Calculated properties

1. gaseous NClBr2, name: dibromochloroamine: ωB97M-V//ωB97X-D3(BJ) N 2p share of the extra electron's orbital in the relaxed anion 69 %, Br 4p share of the extra electron's orbital in the relaxed anion 16 %, Cl 3p share of the extra electron's orbital in the relaxed anion 13 %, root-mean-square radius of the extra electron's orbital in the relaxed anion 1.5 Å
2. Si3N4 (amorphous), one H2 molecule: transition-state theory on r²SCAN+rVV10 (remark: not checked against measurements; a learned potential made the glass; for the intact gas, which may also react with the glass; uncertain by an order of magnitude or more; a real film may be far more permeable; in some cells the gas reacts beyond the saddle) log10 of the permeability in mol/(m s Pa) (dilute gas, 25 °C, median over 5 cells) -63.1, log10 of the permeability in mol/(m s Pa) (dilute gas, 200 °C, median over 5 cells) -44.7, log10 of the permeability in mol/(m s Pa) (dilute gas, 400 °C, median over 5 cells) -35.5, log10 of the permeability in mol/(m s Pa) (dilute gas, 900 °C, median over 5 cells) -26.1
3. ferroelectric o-phase (Pca21) Hf0.5Zr0.5O2 (111) layer between two grounded Ru (0001) contacts, 6 cation planes thick, ordered alloy, hcp Ru strained to fit the film, abrupt single-domain model, polarization counted from cubic fluorite, polarized from bottom to top, with one added H atom just under cation plane 6 from the bottom (by its place in the cubic fluorite), one per 45 Å², neutral cell, planes counted from the interface that the polarization points away from: r²SCAN+rVV10 (remark: not checked against measurements) density of states at the Fermi level in cation plane 1 0.092 per eV per cation, density of states at the Fermi level in cation plane 2 0.0054 per eV per cation, density of states at the Fermi level in cation plane 3 0.00028 per eV per cation, density of states at the Fermi level in cation plane 4 0.00031 per eV per cation, density of states at the Fermi level in cation plane 5 0.0067 per eV per cation, density of states at the Fermi level in cation plane 6 0.14 per eV per cation
4. substitutional nitrogen impurity (N_O) in an amorphous oxide of Ga and Zn in the atomic ratio 1:1, on a fourfold-coordinated O site with Ga (1.92, 1.96 Å) and Zn (2.00, 2.21 Å) neighbors in the defect-free host: HSE06 (relaxed in HSE06) (remark: a learned potential made the glass; not checked against measurements, and a related check on crystals missed; one site in one model) reaction energy of filling the O vacancy (negative if favourable) (from ½N2, charge 0 when empty and -1 when filled, Fermi level at the conduction band minimum) -1.23 eV, reaction energy of filling the O vacancy (negative if favourable) (from ½N2, charge +2 when empty and -1 when filled, Fermi level at the conduction band minimum) -2.13 eV
5. the aqueous cleavage of the Si-O bond of Si(OSiH3)2F-OSiH3 (a cluster model of SiO2) by acid hydrolysis with H3O⁺, 3 further explicit waters, etchant at 1 mol/L, associative path: r²SCAN-D4/SMD//B3LYP-D4 (remark: this method missed its lab check; probably too high, as the hydronium must stay beside the bond) Gibbs energy of the reactant complex relative to the separated reactants (25 °C) 37.3 kJ/mol, Gibbs energy of the first transition state relative to the separated reactants (Si-O forms, 25 °C) 74.2 kJ/mol, Gibbs energy of the intermediate relative to the separated reactants (adduct, 25 °C) 71.0 kJ/mol, Gibbs energy of the second transition state relative to the separated reactants (Si-O breaks and 2 H transfers, 25 °C) 101.5 kJ/mol, Gibbs energy of the product complex relative to the separated reactants (25 °C) 49.8 kJ/mol
6. clean RuAl(110), etch step SF6(g) → F (on 1 Al) + SF5 (on 2 Ru), where the SF5 is held only through its F, with no bond from its S to the surface (SF6 breaking its S-F bond), 1.00 nm² surface cell: transition-state theory on r²SCAN+rVV10 (remark: not checked against measurements; r2SCAN+rVV10's magnetism here may be an artefact) log10 of the rate of crossing the barrier in s⁻¹ (from the gas at 1 Torr, per free site, 25 °C) 3.7, log10 of the rate of crossing the barrier in s⁻¹ (from the gas at 1 Torr, per free site, 250 °C) 3.8, log10 of the rate of crossing the barrier in s⁻¹ (from the gas at 1 Torr, per free site, 600 °C) 4.1, log10 of the rate constant of crossing the barrier in s⁻¹ (from the adsorbed state, 25 °C) 9.6, log10 of the rate constant of crossing the barrier in s⁻¹ (from the adsorbed state, 250 °C) 11.3
7. gas-phase EI fragmentation GeH2Cl2 + e⁻ → [GeHCl2]⁺ + H + 2e⁻: PBE0-D3(BJ)//ωB97X-D3(BJ) (remark: not checked against measurements) thermochemical threshold energy at 0 K 11.48 eV
8. [Fe(C4H3O6)(H2O)3](aq), octahedral, sextet, ligand bound by 1 alcohol O and 2 carboxyl O, protonated at alcohol O; ligand, in any protonation state: L-tartrate: ωB97M-V/SMD//B3LYP-D4 with no outer waters intrinsic atomic orbital charge on Fe 1.88 e, intrinsic atomic orbital charge on the L-tartrate ligand -2.21 e, mean intrinsic atomic orbital charge per water ligand 0.11 e, intrinsic atomic orbital charge on the most positive H 0.445 e, spin population on Fe 4.29
9. the gas-phase protolysis RuCp2 + HI → RuCpI + CpH: ωB97X-D3(BJ) Ru-C distance (reacting bond in the first reactant) 2.17 Å, Ru-C Mayer bond order (reacting bond in the first reactant) 2.44, Hirshfeld charge on the Ru in the first reactant 0.30 e, H-I distance (reacting bond in the second reactant) 1.61 Å, H-I Mayer bond order (reacting bond in the second reactant) 0.99
10. reaction Rh(C2H4)2Cp(g) + 5 (CH3)2NNH2(g) → Rh(s) + 5 CH3NCH2(g) + 2 C2H4(g) + 5 HCN(g) + 15/2 H2(g): optB88-vdW//rev-vdW-DF2 (remark: this method missed its lab check, putting depositions too far uphill) electronic reaction energy 8.11 eV, reaction free energy with each gas at 1 bar (200 °C) -3.75 eV, reaction free energy with each gas at 1 bar (300 °C) -5.73 eV, reaction free energy with each gas at 1 bar (400 °C) -7.73 eV
11. HNEt2 adsorbed on α-cristobalite SiO2(101) with 4.9 single silanols per nm², molecular adsorption, coverage 0.61 nm⁻²: ωB97M-V//r²SCAN+rVV10 (remark: the same calculation in r2SCAN+rVV10 missed its lab check; at best metastable, as a reacted form is lower in r2SCAN+rVV10) adsorption energy (negative if bound) -0.92 eV
12. a-InGaZnO4 (low density, 4.75 g/cc), O atom (bonded to 1 In, 1 Ga and 1 Zn at 1.86 to 2.05 Å), quenched structure 5, no defects: r2SCAN meta-GGA (remark: such values missed their lab check; a learned potential made the glass) quadrupole coupling C_Q of ¹⁷O 5.48 MHz, field-gradient asymmetry η 0.20
13. gaseous WF6(SMe2), name: (dimethyl sulfide)hexafluorotungsten: PBE0-D3(BJ)//ωB97X-D3(BJ) (remark: not checked against measurements) vertical ionization energy 10.36 eV, adiabatic ionization energy (the cation is in loosely held pieces) 8.38 eV, vertical electron affinity 1.66 eV, adiabatic electron affinity (the anion is in loosely held pieces) 3.08 eV
14. (001)-(2×1) surface of Si, clean away from the reaction site, reaction H* + Cl* → HCl(g) (recombinative desorption) at neighbouring atoms of two dimers in one row (Si-H and Ge-Cl), 2.36 nm² surface cell: r²SCAN+rVV10 (remark: not checked against measurements; a state with two lone dangling bonds may have a lower, spin-polarized form) reaction energy (to the separated products) 2.15 eV
15. lutetium-doped wurtzite AlN (8.33% of cation sites), ε = -2% (biaxial), (0001) film, Al44Lu4N48 SQS supercell, collective wurtzite-to-wurtzite inversion via the layered-hexagonal geometry: DFT (PBEsol) (remark: the same calculation in r2SCAN+rVV10 missed its lab check; real films switch at far lower fields) intrinsic coercive field from the path's steepest slope (forward) 41.3 MV/cm, intrinsic coercive field from the path's steepest slope (backward) 41.3 MV/cm
16. gas-phase reaction Al(C2H5)2I → Al(C2H5)(CH2)I + CH3: a collision-limit estimate on ωB97M(2)//PBE0-D3(BJ) with Lindemann falloff (remark: not checked against measurements) log10 of an upper bound on the rate constant in s⁻¹ (300 °C, in 100 Pa of N2) -12.8
17. aqueous Ge-O scission with F⁻ as the etching species (GeCl2(OH)-OGeH3 cluster for GeO2), 3 added explicit waters, c(etchant) = 1 mol/L, along the associative path: ωB97M-V/C-PCM//B3LYP-D4 (remark: this method missed its lab check; the change with temperature is unreliable) log10 of the Eyring rate per bond in s⁻¹ (80 °C, 1 mol/L of etchant) 6.8
18. polar orthorhombic (Pca21) Hf0.5Zr0.5O2 with Zn on 3.12% of the cation sites and compensating vacancies on 1.56% of the O sites, (001) epitaxial film, +2% biaxial strain, alloy modeled by one Zr16Hf15ZnO63 SQS: DFT-LDA (remark: not checked against measurements) calculated band gap (counting any defect levels) 3.44 eV
19. gas-phase reaction CoCl2 → CoCl + Cl: a collision-limit estimate on CCSD(T)//PBE0-D3(BJ) (remark: not checked against measurements; a large T1 diagnostic) log10 of an upper bound on the high-pressure rate constant in s⁻¹ (200 °C) -30.8, log10 of an upper bound on the high-pressure rate constant in s⁻¹ (300 °C) -22.6, log10 of an upper bound on the high-pressure rate constant in s⁻¹ (400 °C) -16.8
20. a-Al2O3 slab with 7.2 surface OH per nm², reaction Mo(MeCp)(CO)2(NO) → Mo(MeCp)(CO)(NO)* + CO (Mo(MeCp)(CO)2(NO) = dicarbonyl(methylcyclopentadienyl)(nitrosyl)molybdenum) at a full inhibitor layer of bis(dimethylamino)dimethylsilane (bound by SiMe2(NMe2)2 + H* → SiC4H12N* + C2H7N; 1.8 per nm²), less one molecule per cell,, 10 Pa gas pressure, 1.11 nm² cell: transition-state theory on ωB97M-V//r²SCAN+rVV10 (remark: not checked against measurements; an unconfirmed saddle; one patch of a glass that a learned potential made; the slab has a lower form; with estimated vibrations) log10 of the net rate per site in s⁻¹, ignoring competing reactions (150 °C) -2.2, log10 of the net rate per site in s⁻¹, ignoring competing reactions (250 °C) -2.2, log10 of the net rate per site in s⁻¹, ignoring competing reactions (350 °C) -2.2
21. gas-phase reaction AlMe → Al + Me: CCSD(T)//PBE0-D3(BJ) (remark: not checked against measurements) bond dissociation enthalpy at 298 K 295.3 kJ/mol
22. GaN (space group P63mc, #186), ordered alloy with Cd substituting for 1 of 8 Ga atoms, hexagonal wurtzite, P3m1-symmetric Ga7CdN8 cell with no net charge, shear deformation in the (10-10)[-12-10] system, otherwise stress-free: r2SCAN meta-GGA (remark: not checked against measurements; run without spin, though a magnetic state lies lower at the highest stress; earlier instabilities weren't tested) ideal shear strength (first peak of the true stress) 15.6 GPa, engineering shear strain at the peak stress 24.5 %, change in the ideal shear strength from the pure host's -24.5 %
23. 4-layer stack of MoSi2N4 in AbBcBbA BcCaCcB AbBcBbA BcCaCcB stacking, stacking listed bottom to top, anions in uppercase: rev-vdW-DF2 (remark: not checked against measurements) valence band maximum relative to the vacuum above -5.405 eV, conduction band minimum relative to the vacuum above -3.832 eV
24. gaseous InH2(NEt2)⁺, doublet, cation of: (diethylamido)dihydridoindium: ωB97X-D3(BJ) Hirshfeld charge on the In atom 0.64 e, Hirshfeld charge on each lone H on the central In -0.08 e, Hirshfeld charge on the diethylamido ligand 0.52 e, Hirshfeld spin population on the In atom 0.02, Hirshfeld spin population on each lone H on the central In 0.01, Hirshfeld spin population on the diethylamido ligand 0.97
25. Ga-substituted m-phase Hf0.75Zr0.25O2 (P21/c) with a Ga cation fraction of 6.25% and a compensating O-vacancy fraction of 1.56%, fully relaxed, single Hf23Zr7Ga2O63 SQS: r²SCAN+rVV10 effective coordination number of Ga 5.2, mean bond length of Ga 1.989 Å, effective coordination number of Hf 6.6, mean bond length of Hf 2.122 Å, effective coordination number of Zr 6.5, mean bond length of Zr 2.125 Å
26. CH3CH(CH3)O* → CH3C(CH3)O* + H* on Ni(111): rev-vdW-DF2 C-H distance in the transition state (breaking bond) 1.56 Å, magnitude of the transition state's imaginary frequency (rigid slab) 892 cm-1, net Bader charge on the adsorbate in the transition state -0.48 e, zero-point correction to the forward barrier -0.20 eV
27. amorphous WO3 with 4.1 OH/nm² (model of the native oxide on W), reaction O-H* + Mo(NtBu)2(NMe2)2 → O-Mo(NtBu)2(NMe2)* + HNMe2 (Mo(NtBu)2(NMe2)2 = bis(tert-butylimido)bis(dimethylamido)molybdenum), 10 Pa gas pressure, 1.46 nm² cell: transition-state theory on r²SCAN+rVV10 (remark: this method missed its lab check on sticking probabilities; an upper limit; no saddle was found; one patch of a glass that a learned potential made) log10 of the reaction probability per collision (250 °C) 0.0
28. tetragonal Ti2CN (space group I41/amd, #141), Co diffusion via vacancies, ordered-alloy cell, substitutional defect at Ti as a complex with a Ti monovacancy: RPBE on r²SCAN geometries (remark: the same calculation in r2SCAN missed its lab check; diffusion in real samples may be far faster) activation energy of diffusion with equilibrium vacancies (against bulk Ti) 8.40 eV
29. arsenic-doped Si3Ge (P-4m2) with [As_Ge] = 1.5×10²¹ cm⁻³ (12.5% of that sublattice), ordered-alloy model without spin-orbit coupling, periodic arrangement of neutral dopant atoms, undoped bulk r2SCAN cell dimensions: TASK on r²SCAN geometries (remark: the same calculation in HSE06 missed its lab check) optical effective mass along c (undoped host with as many electrons in rigid bands) 0.487 m_e, optical effective mass perpendicular to c (undoped host with as many electrons in rigid bands) 0.438 m_e
30. P in place of one Ni atom 4.2 Å below the Al/Ni-terminated NiAl(110) surface: r²SCAN+rVV10 on rescaled rev-vdW-DF2 geometries (remark: the same calculation in rev-vdW-DF2 missed its lab check on pure metals) substitution energy (P taken from gaseous PH3 minus 3/2 H2, Ni returned to ferromagnetic solid Ni) 2.24 eV
31. Al(N(CH3)2)2(acac)/IrAl(110) (Al/Ir-terminated), acac: acetylacetonate: detailed balance with unit sticking on optB88-vdW//rev-vdW-DF2 (remark: the same calculation in rev-vdW-DF2 missed its lab check on binding energies) log10 of the desorption rate constant in s⁻¹ (200 °C) -4.6, log10 of the desorption rate constant in s⁻¹ (300 °C) 0.3, log10 of the desorption rate constant in s⁻¹ (400 °C) 3.6
32. fragmentation of the cyclic adsorbate C(CH3)(SiH)CHCHCHCH into methyl-Cp and SiH adspecies on the silicon-terminated (011) facet of PtSi in the b < a < c setting: rev-vdW-DF2 C-Si distance in the transition state (breaking bond) 2.81 Å, magnitude of the transition state's imaginary frequency (rigid slab) 122 cm-1, net Bader charge on the adsorbate in the transition state -0.49 e, zero-point correction to the forward barrier -0.06 eV